K (single atom) / free-standing 1L h-BN with divacancy was studied in RPBE on r2SCAN+rVV10 geometries (remark: not checked against measurements), where its E_b for penetration through the sheet, from the landing site equals 4.78 eV.